Computed values

Crystal	Symmetry	System	Functional	Remark	Result
rock-salt ZnO	Fm-3m	-1.5% uniaxial strain along [111]	PET-MAD-S 1.6 (machine-learned potential)	-	energy relative to the unstrained structure 1.648 meV per atom; applied uniaxial stress (σ > 0 for tension) -3.608 GPa
rock-salt nickel oxide	-	+1.6% biaxial strain in (001), no Poisson relaxation	SevenNet-0 (machine-learned potential)	not the ground state	energy relative to the unstrained structure 4.862 meV per atom; avg. in-plane stress (+ = tension) 5.144 GPa
InAlAgLiS₄	No. 82	under +2.25% shear between [001] and [100]	GGA-PBEsol	-	energy relative to the unstrained structure 0.892 meV per atom; shear component of the stress tensor 0.592 GPa
Ta₄WCrZr₂C₈	No. 2	+3% biaxial strain in (001), no Poisson relaxation	MACE-MPA-0 (machine-learned potential)	-	energy relative to the unstrained structure 43.90 meV per atom; avg. in-plane stress (+ = tension) 19.47 GPa
Al₂MnGe	No. 63	(010) biaxial strain, ε = +3%	PET-OMat-S (machine-learned potential)	doubtful: it relaxed to a cell whose proportions differ from the given one's by over 8%	energy relative to the unstrained structure 14.01 meV per atom; avg. in-plane stress (+ = tension) 4.628 GPa
ordered MgGeP₁.₅As₀.₅	No. 6	-1% axial strain in the [001] direction	SevenNet-0 (machine-learned potential)	-	energy relative to the unstrained structure 0.305 meV per atom; applied uniaxial stress (σ > 0 for tension) -0.419 GPa
ZnAl2O4 spinel	Fd-3m	+1% uniaxial strain along [110]	rigid-ion Morse (force field)	-	energy relative to the unstrained structure 0.688 meV per atom; applied uniaxial stress (σ > 0 for tension) 2.343 GPa
TiZr3S4Se4	P3m1	+1% uniaxial strain along [1-100], other dimensions held	rev-vdW-DF2	-	energy relative to the unstrained structure 0.776 meV per atom; applied uniaxial stress (σ > 0 for tension) 1.215 GPa
scandium(III) telluride	No. 70	+1.5% biaxial strain in (100), no Poisson relaxation	r²SCAN	-	energy relative to the unstrained structure 3.703 meV per atom; avg. in-plane stress (+ = tension) 1.333 GPa
Ga2STe2	Imm2	-0.75% biaxial strain in the (100) plane	r²SCAN	-	energy relative to the unstrained structure 0.968 meV per atom; avg. in-plane stress (+ = tension) -0.575 GPa
AlRe₈Ti₃	No. 156	+3% biaxial strain in (0001), no Poisson relaxation	r²SCAN	-	energy relative to the unstrained structure 50.29 meV per atom; avg. in-plane stress (+ = tension) 15.80 GPa
Sc4S3	Cmmm	-4.5% biaxial strain in the (001) plane	PET-OMat-S (machine-learned potential)	-	energy relative to the unstrained structure 43.46 meV per atom; avg. in-plane stress (+ = tension) -8.910 GPa
CrB-type niobium monoboride	No. 63	-2% axial strain in the [100] direction	PET-OMAD-S (machine-learned potential)	-	energy relative to the unstrained structure 4.873 meV per atom; applied uniaxial stress (σ > 0 for tension) -7.026 GPa
Co₅Y₂P₂	No. 123	(001) biaxial strain, ε = -1.5%	SevenNet-0 (machine-learned potential)	-	energy relative to the unstrained structure 1.219 meV per atom; avg. in-plane stress (+ = tension) -1.110 GPa
PbSrCu₂Lu₂S₆	No. 38	+0.75% axial strain in the [100] direction	MACE-MPA-0 (machine-learned potential)	-	energy relative to the unstrained structure 0.329 meV per atom; applied uniaxial stress (σ > 0 for tension) 0.661 GPa
antiperovskite SnSr₃O	-	-3% biaxial strain in (001), no Poisson relaxation	r²SCAN	-	energy relative to the unstrained structure 20.61 meV per atom; avg. in-plane stress (+ = tension) -4.277 GPa